Computed values

Calculations on RhCoAs2(010) surface (P21/m, #11) (5.3 Å slab) with r2SCAN-L yield a work function of 4.85 eV. With LDA, we obtain for CuIrO4(110) surface (I41md, #109) (6.6 Å slab) a work function of 6.93 eV. With r2SCAN+rVV10, we obtain for the (100) surface of SrCo2N2 (I4/mcm) (12.0 Å film) a work function of 3.34 eV. Calculations on the (11-20) surface of Co2PdNi (P-6m2) (6.4 Å film) with HISS (remark: doubtful: the cells may be in different spin or electronic states, so their differences needn't come from the stated change) yield a work function of 4.19 eV. Calculations on the (110) surface of Ti3FeN (Cmcm) (5.7 Å film) with PBEsol yield a work function of 3.10 eV. With SCAN+rVV10, we obtain for MnZrGe(010) surface (Pnma, #62) (5.6 Å slab) (remark: doubtful) a work function of 4.22 eV. With LDA, we obtain for the (100) surface of Sc5Co2In4 (Pbam) (7.5 Å film) a work function of 3.89 eV. Calculations on Al4CoRh5(110) surface (P4/mmm, #123) (6.3 Å slab) with PBEsol yield a work function of 4.86 eV. Calculations on a (11-20)-oriented film of ZnTaTiC (roughly 9 angstroms thick, using the ordered phase's crystallographic axes, outermost titanium atoms replaced by hafnium) with PBEsol yield a work function of 3.20 eV. Calculations on the (10-10) face of heterogenite-3R (HCoO2) (6.6 Å slab) with r²SCAN yield a work function of 5.12 eV. Calculations on a two-dimensional crystal of Ti2TaHfSe8 (Cm, #8) (N = 2 layers) with r2SCAN+SOC yield a work function of 5.19 eV. With HSE06, we obtain for Al2In3P5(010) surface (C2/m, #12) (5.6 Å slab) (remark: doubtful: this k-mesh is coarse for a metal) a work function of 4.66 eV. Calculations on Al2PtBa(11-20) surface (R3m, #160) (8.7 Å slab) with r²SCAN yield a work function of 3.04 eV. Calculations on BiSnAu2In(010) surface (C2/m, #12) (8.9 Å slab) with HSE06 yield a work function of 4.25 eV. With WC, we obtain for BiSn2Ag(001) surface (P21/m, #11) (11.1 Å slab) a work function of 4.04 eV. Calculations on a two-dimensional crystal of TaHf2S5Te (Cm, #8) (N = 2 layers) with HSE06+D3(BJ) (remark: doubtful) yield a work function of 4.82 eV. With HSE06, we obtain for Al4Rh3(10-11) surface (R-3m, #166) (10.7 Å slab) a work function of 4.14 eV. With r2SCAN+D4, we obtain for Zn3Ag3Mg(0001) surface (P63/m, #176) (9.0 Å slab) a work function of 4.49 eV. With HSEsol+SOC, we obtain for PdNbTa(100) surface (P4/nmm, #129) (8.2 Å slab) a work function of 3.92 eV. With LDA, we obtain for a (001)-oriented film of IrGeSe (roughly 14 angstroms thick, using the ordered phase's crystallographic axes, outermost selenium atoms replaced by sulfur) a work function of 5.03 eV. With PBEsol, we obtain for a (0001)-oriented film of Pd6La2P (roughly 11 angstroms thick, using the ordered phase's crystallographic axes, outermost palladium atoms replaced by copper) a work function of 4.04 eV. Calculations on RuLa(11-20) surface (P63/mmc, #194) (4.9 Å slab) with HISS yield a work function of 2.14 eV. Calculations on CuSrGe(110) surface (I41md, #109) (12.1 Å slab) with PBEsol yield a work function of 3.41 eV. With LDA, we obtain for the (010) surface of TiAl2 (Pmmn) (7.5 Å film) a work function of 4.03 eV. Calculations on a (10-10)-oriented film of Zr6CO2 (roughly 15 angstroms thick, using the ordered phase's crystallographic axes, outermost oxygen atoms replaced by nitrogen) with HSE06 yield a work function of 3.05 eV. Calculations on Cu7Ag3(110) surface (P4/mmm, #123) (4.0 Å slab) with PBEsol yield a work function of 4.63 eV. With HSE06, we obtain for a (001)-oriented film of ScTbGe (approximately 8 Å thick, with Y on the outermost Tb sites) a work function of 2.59 eV. Calculations on Rh2MoTi3(10-10) surface (P-3m1, #164) (3.8 Å slab) with r²SCAN yield a work function of 3.90 eV. With LDA, we obtain for the (110) surface of VNiGa (I4mm) (11.3 Å film) a work function of 4.47 eV. Calculations on a (101)-oriented film of PtNb2 (approximately 12 Å thick, with Hf on the outermost Nb sites) with HSE06 yield a work function of 4.03 eV. With HSE06, we obtain for RuYSi(100) surface (P4/nmm, #129) (10.4 Å slab) a work function of 3.66 eV. Calculations on a (001)-oriented film of In2Ni2Sr (thickness ≈ 10 Å, indices referred to the ordered cell) with PBEsol yield a work function of 4.03 eV.